[scalar-relativistic Hartree-Fock] an isolated pair of neutral I and Tl atoms, lowest electronic state found, spin-unrestricted (remark: unlike r2SCAN's): net unpaired electron count at an internuclear distance of 0.9 Å = 2
[scalar-relativistic r2SCAN] an isolated pair of neutral Co and Au atoms, lowest electronic state found, spin-unrestricted: net unpaired electron count at an internuclear distance of 0.35 Å = 0.00, net unpaired electron count at an internuclear distance of 0.4 Å = 0.00, net unpaired electron count at an internuclear distance of 0.45 Å = 0.00, net unpaired electron count at an internuclear distance of 0.5 Å = 0.00, net unpaired electron count at an internuclear distance of 0.6 Å = 0.00, net unpaired electron count at an internuclear distance of 0.7 Å = 0.00
[scalar-relativistic r2SCAN] an isolated pair of neutral O and Zr atoms, lowest electronic state found, spin-unrestricted: net unpaired electron count at an internuclear distance of 1.2 Å = 2, net unpaired electron count at an internuclear distance of 1.3 Å = 2, net unpaired electron count at an internuclear distance of 1.4 Å = 2, net unpaired electron count at an internuclear distance of 1.5 Å = 2
[scalar-relativistic MP2] He–La pair (neutral atoms, isolated), lowest electronic state found, spin-unrestricted (remark: unlike r2SCAN's): net unpaired electron count at an internuclear distance of 0.1 Å = 3, net unpaired electron count at an internuclear distance of 0.15 Å = 1, net unpaired electron count at an internuclear distance of 0.2 Å = 1, net unpaired electron count at an internuclear distance of 0.3 Å = 1, net unpaired electron count at an internuclear distance of 0.5 Å = 1, net unpaired electron count at an internuclear distance of 1.5 Å = 1
[scalar-relativistic r2SCAN] Sr–Hf pair (neutral atoms, isolated), lowest electronic state found, spin-unrestricted: net unpaired electron count at an internuclear distance of 0.35 Å = 2, net unpaired electron count at an internuclear distance of 0.4 Å = 2, net unpaired electron count at an internuclear distance of 0.45 Å = 2, net unpaired electron count at an internuclear distance of 0.5 Å = 2, net unpaired electron count at an internuclear distance of 0.6 Å = 2, net unpaired electron count at an internuclear distance of 0.7 Å = 2
[scalar-relativistic LDA] Se–Zr pair (neutral atoms, isolated), lowest electronic state found, spin-unrestricted (remark: unlike r2SCAN's): net unpaired electron count at an internuclear distance of 1.2 Å = 2, net unpaired electron count at an internuclear distance of 1.4 Å = 2, net unpaired electron count at an internuclear distance of 1.5 Å = 0.00, net unpaired electron count at an internuclear distance of 1.6 Å = 0.00, net unpaired electron count at an internuclear distance of 1.8 Å = 0.00, net unpaired electron count at an internuclear distance of 2 Å = 0.00
[scalar-relativistic r2SCAN] an isolated pair of neutral B and I atoms, lowest electronic state found, spin-unrestricted: net unpaired electron count at an internuclear distance of 0.2 Å = 2, net unpaired electron count at an internuclear distance of 0.25 Å = 2, net unpaired electron count at an internuclear distance of 0.3 Å = 2, net unpaired electron count at an internuclear distance of 0.35 Å = 2, net unpaired electron count at an internuclear distance of 0.4 Å = 2, net unpaired electron count at an internuclear distance of 0.45 Å = 2
[scalar-relativistic r2SCAN] Sc–Sb pair (neutral atoms, isolated), lowest electronic state found, spin-unrestricted: net unpaired electron count at an internuclear distance of 0.25 Å = 2, net unpaired electron count at an internuclear distance of 0.3 Å = 2, net unpaired electron count at an internuclear distance of 0.35 Å = 2, net unpaired electron count at an internuclear distance of 0.4 Å = 0.00, net unpaired electron count at an internuclear distance of 0.45 Å = 0.00, net unpaired electron count at an internuclear distance of 0.5 Å = 2
[scalar-relativistic r2SCAN] an isolated pair of neutral C and Te atoms, lowest electronic state found, spin-unrestricted: net unpaired electron count at an internuclear distance of 0.45 Å = 2, net unpaired electron count at an internuclear distance of 0.5 Å = 2, net unpaired electron count at an internuclear distance of 0.6 Å = 2, net unpaired electron count at an internuclear distance of 0.7 Å = 2, net unpaired electron count at an internuclear distance of 0.8 Å = 2, net unpaired electron count at an internuclear distance of 0.9 Å = 2
[scalar-relativistic r2SCAN] an isolated pair of neutral Ga and Ta atoms, lowest electronic state found, spin-unrestricted: net unpaired electron count at an internuclear distance of 2.4 Å = 4
[scalar-relativistic r2SCAN] P–Sb pair (neutral atoms, isolated), lowest electronic state found, spin-unrestricted: net unpaired electron count at an internuclear distance of 0.7 Å = 0.00, net unpaired electron count at an internuclear distance of 0.8 Å = 0.00, net unpaired electron count at an internuclear distance of 0.9 Å = 0.00, net unpaired electron count at an internuclear distance of 1 Å = 0.00, net unpaired electron count at an internuclear distance of 1.1 Å = 0.00, net unpaired electron count at an internuclear distance of 1.2 Å = 0.00
[scalar-relativistic r2SCAN] an isolated pair of neutral Mg and Sn atoms, lowest electronic state found, spin-unrestricted (remark: spin-contaminated, so the true ground state's may differ): net unpaired electron count at an internuclear distance of 0.8 Å = 0.00
[scalar-relativistic r2SCAN] an isolated pair of neutral Ca and Ni atoms, lowest electronic state found, spin-unrestricted: net unpaired electron count at an internuclear distance of 1.8 Å = 0.00, net unpaired electron count at an internuclear distance of 2 Å = 0.00
[scalar-relativistic Hartree-Fock] F–Mg pair (neutral atoms, isolated), lowest electronic state found, spin-unrestricted (remark: unlike r2SCAN's): net unpaired electron count at an internuclear distance of 0.45 Å = 3, net unpaired electron count at an internuclear distance of 0.5 Å = 3
[scalar-relativistic PBE0] Cr–Bi pair (neutral atoms, isolated), lowest electronic state found, spin-unrestricted (remark: unlike r2SCAN's): net unpaired electron count at an internuclear distance of 1.6 Å = 3
[scalar-relativistic MP2] Nb–In pair (neutral atoms, isolated), lowest electronic state found, spin-unrestricted (remark: less sure, as one determinant describes the pair poorly; unlike r2SCAN's): net unpaired electron count at an internuclear distance of 1.8 Å = 6
[scalar-relativistic CCSD(T)] K–Sn pair (neutral atoms, isolated), lowest electronic state found, spin-unrestricted (remark: unlike r2SCAN's): net unpaired electron count at an internuclear distance of 0.9 Å = 1
[scalar-relativistic ωB97M-V] Rb–Hf pair (neutral atoms, isolated), lowest electronic state found, spin-unrestricted (remark: unlike r2SCAN's): net unpaired electron count at an internuclear distance of 0.5 Å = 1
[scalar-relativistic CCSD(T)] Nb–Cs pair (neutral atoms, isolated), lowest electronic state found, spin-unrestricted (remark: less sure, as one determinant describes the pair poorly; unlike r2SCAN's): net unpaired electron count at an internuclear distance of 2.2 Å = 4, net unpaired electron count at an internuclear distance of 2.4 Å = 4, net unpaired electron count at an internuclear distance of 2.8 Å = 4
[scalar-relativistic ωB97M-V] Fe–Ir pair (neutral atoms, isolated), lowest electronic state found, spin-unrestricted (remark: unlike r2SCAN's): net unpaired electron count at an internuclear distance of 1.5 Å = 1, net unpaired electron count at an internuclear distance of 1.6 Å = 3
[scalar-relativistic Hartree-Fock] As–Ru pair (neutral atoms, isolated), lowest electronic state found, spin-unrestricted (remark: unlike r2SCAN's): net unpaired electron count at an internuclear distance of 0.3 Å = 3, net unpaired electron count at an internuclear distance of 0.6 Å = 3, net unpaired electron count at an internuclear distance of 0.7 Å = 3, net unpaired electron count at an internuclear distance of 1.1 Å = 3, net unpaired electron count at an internuclear distance of 1.5 Å = 3, net unpaired electron count at an internuclear distance of 1.6 Å = 3
[scalar-relativistic r2SCAN] As–Pt pair (neutral atoms, isolated), lowest electronic state found, spin-unrestricted: net unpaired electron count at an internuclear distance of 1.4 Å = 1, net unpaired electron count at an internuclear distance of 1.5 Å = 1, net unpaired electron count at an internuclear distance of 1.6 Å = 1, net unpaired electron count at an internuclear distance of 1.8 Å = 1, net unpaired electron count at an internuclear distance of 2 Å = 1
[scalar-relativistic r2SCAN] an isolated pair of neutral B and Al atoms, lowest electronic state found, spin-unrestricted: net unpaired electron count at an internuclear distance of 0.3 Å = 2, net unpaired electron count at an internuclear distance of 0.35 Å = 2, net unpaired electron count at an internuclear distance of 0.4 Å = 2, net unpaired electron count at an internuclear distance of 0.45 Å = 2, net unpaired electron count at an internuclear distance of 0.5 Å = 2, net unpaired electron count at an internuclear distance of 0.6 Å = 2
[scalar-relativistic r2SCAN] an isolated pair of neutral Ti and Cu atoms, lowest electronic state found, spin-unrestricted: net unpaired electron count at an internuclear distance of 0.5 Å = 1, net unpaired electron count at an internuclear distance of 0.6 Å = 3, net unpaired electron count at an internuclear distance of 0.7 Å = 3, net unpaired electron count at an internuclear distance of 0.8 Å = 3, net unpaired electron count at an internuclear distance of 0.9 Å = 3, net unpaired electron count at an internuclear distance of 1 Å = 3
[scalar-relativistic r2SCAN] N–Sc pair (neutral atoms, isolated), lowest electronic state found, spin-unrestricted (remark: spin-contaminated, so the true ground state's may differ): net unpaired electron count at an internuclear distance of 0.4 Å = 0.00, net unpaired electron count at an internuclear distance of 0.45 Å = 0.00, net unpaired electron count at an internuclear distance of 0.8 Å = 0.00, net unpaired electron count at an internuclear distance of 0.9 Å = 0.00, net unpaired electron count at an internuclear distance of 1 Å = 0.00
[scalar-relativistic CCSD(T)] Si–Pb pair (neutral atoms, isolated), lowest electronic state found, spin-unrestricted (remark: unlike r2SCAN's): net unpaired electron count at an internuclear distance of 2 Å = 0.00
[scalar-relativistic MP2] Rb–Sb pair (neutral atoms, isolated), lowest electronic state found, spin-unrestricted (remark: unlike r2SCAN's): net unpaired electron count at an internuclear distance of 2.4 Å = 0.00
[scalar-relativistic PBE0] Na–As pair (neutral atoms, isolated), lowest electronic state found, spin-unrestricted (remark: unlike r2SCAN's): net unpaired electron count at an internuclear distance of 1.6 Å = 0.00
[scalar-relativistic CCSD(T)] an isolated pair of neutral Na and Tl atoms, lowest electronic state found, spin-unrestricted (remark: unlike r2SCAN's): net unpaired electron count at an internuclear distance of 0.5 Å = 0.00, net unpaired electron count at an internuclear distance of 1 Å = 4, net unpaired electron count at an internuclear distance of 2.4 Å = 0.00, net unpaired electron count at an internuclear distance of 2.6 Å = 0.00, net unpaired electron count at an internuclear distance of 2.8 Å = 0.00
[scalar-relativistic r2SCAN] Ag–Os pair (neutral atoms, isolated), lowest electronic state found, spin-unrestricted: net unpaired electron count at an internuclear distance of 1.6 Å = 3, net unpaired electron count at an internuclear distance of 1.8 Å = 3, net unpaired electron count at an internuclear distance of 2 Å = 3, net unpaired electron count at an internuclear distance of 2.2 Å = 3, net unpaired electron count at an internuclear distance of 2.4 Å = 3
[scalar-relativistic r2SCAN] Mg–Mn pair (neutral atoms, isolated), lowest electronic state found, spin-unrestricted (remark: spin-contaminated, so the true ground state's may differ): net unpaired electron count at an internuclear distance of 0.9 Å = 1, net unpaired electron count at an internuclear distance of 1 Å = 1, net unpaired electron count at an internuclear distance of 1.4 Å = 3, net unpaired electron count at an internuclear distance of 1.5 Å = 3, net unpaired electron count at an internuclear distance of 1.6 Å = 3, net unpaired electron count at an internuclear distance of 2 Å = 5
[scalar-relativistic r2SCAN] an isolated pair of neutral C and Y atoms, lowest electronic state found, spin-unrestricted: net unpaired electron count at an internuclear distance of 0.4 Å = 1, net unpaired electron count at an internuclear distance of 0.45 Å = 1, net unpaired electron count at an internuclear distance of 0.5 Å = 1, net unpaired electron count at an internuclear distance of 0.6 Å = 1, net unpaired electron count at an internuclear distance of 0.7 Å = 1, net unpaired electron count at an internuclear distance of 0.8 Å = 1